formula	space group	system	functional	result
Pd7Cu4In	P-1	neutral Pd vacancy (site 3 of 4), 24-atom cell	HLE17	density of states within about 0.4 eV of the Fermi energy 0.285 states/eV per atom
HfTa2NbC4	Pmm2, no. 25	-	HSE06	density of states within about 0.4 eV of the Fermi energy 0.268 states/eV per atom
Ti2Nb3CN4	P-6m2	neutral C interstitial, 40-atom cell	HSE06	density of states within about 0.4 eV of the Fermi energy 0.287 states/eV per atom
Sc5Au4In	P4/mmm, no. 123	neutral Sc monovacancy (site 1 of 3), 40-atom host supercell	r2SCAN	density of states within about 0.4 eV of the Fermi energy 0.725 states/eV per atom
NiAuSn4	P2_1/c, no. 14	-	LDA	density of states within about 0.4 eV of the Fermi energy 0.431 states/eV per atom
Sc2Cu3	I4/mmm	-	r2SCAN	density of states within about 0.4 eV of the Fermi energy 0.572 states/eV per atom; Voigt–Reuss–Hill shear modulus 41.14 GPa; E_Hill 109.1 GPa; elastic stiffness c11 134.6 GPa; elastic stiffness c12 95.39 GPa; elastic stiffness c13 83.67 GPa
TiMo3STe7	Pm	neutral Te vacancy (site 7 of 7), 24-atom cell	rVV10	density of states within about 0.4 eV of the Fermi energy 0.586 states/eV per atom
MgSc5N6	C2/m, no. 12	-	r2SCAN-L	density of states within about 0.4 eV of the Fermi energy 0.362 states/eV per atom
Lu5Sn3O	Fmmm, no. 69	-	HSE06	density of states within about 0.4 eV of the Fermi energy 0.467 states/eV per atom
ordered MoGe0.75Si1.25	P4mm, no. 99	neutral Mo-on-Ge antisite defect (site 3 of 3), 48-atom host supercell	r2SCAN+D3(BJ)-ATM	density of states within about 0.4 eV of the Fermi energy 0.221 states/eV per atom
MgSnIn4Se8	R3m, no. 160	neutral In monovacancy (4-fold site), 28-atom host supercell	optB88-vdW	density of states within about 0.4 eV of the Fermi energy 0.109 states/eV per atom
Sr3AuSn3	P-1, no. 2	neutral Sn monovacancy (next to 1 Au and 1 Sn), 28-atom host supercell	HSE06	density of states within about 0.4 eV of the Fermi energy 0.254 states/eV per atom
SrAu4Sb	F-43m, no. 216	neutral Sb monovacancy, 24-atom host supercell	PBEsol	density of states within about 0.4 eV of the Fermi energy 0.358 states/eV per atom
Y6Rh5Pd	Cmmm, no. 65	neutral Pd-on-Rh antisite defect (site 2 of 3), 36-atom host supercell	PBEsol	density of states within about 0.4 eV of the Fermi energy 0.498 states/eV per atom
Nb4Ru	R-3m	-	revTPSS	density of states within about 0.4 eV of the Fermi energy 0.687 states/eV per atom
Ti2Ag3	I4/mmm	-	PBEsol	density of states within about 0.4 eV of the Fermi energy 0.989 states/eV per atom; spin polarization near the Fermi level 6.15 %; max. atomic spin moment m_s 0.482 μ_B
GaB4P5	R3m, no. 160	Al on the Ga site, sublattice concentration 1/4	PBEsol	density of states within about 0.4 eV of the Fermi energy 0.107 states/eV per atom
La3W2N6	I4/mmm	-	HSE06	density of states within about 0.4 eV of the Fermi energy 0.269 states/eV per atom
protactinium diphosphide	P4/nmm, no. 129	neutral P monovacancy (5-fold site), 24-atom host supercell	PBEsol	density of states within about 0.4 eV of the Fermi energy 0.966 states/eV per atom
Pd3Au3Ag	P63/m	-	AM05	density of states within about 0.4 eV of the Fermi energy 0.719 states/eV per atom
Zr2AgIn	I4/mmm, no. 139	Pb on the In site, sublattice concentration 1/8	LDA	density of states within about 0.4 eV of the Fermi energy 0.957 states/eV per atom
rock-salt indium monoselenide	-	Na on the In site, sublattice concentration 1/16	r2SCAN+SOC	density of states within about 0.4 eV of the Fermi energy 0.395 states/eV per atom
CdSn2S3	I4/mmm, no. 139	-	HSE06	density of states within about 0.4 eV of the Fermi energy 0.039 states/eV per atom
TiTa2Ru5Al2	P4/mmm	-	v2-sregTM	density of states within about 0.4 eV of the Fermi energy 0.399 states/eV per atom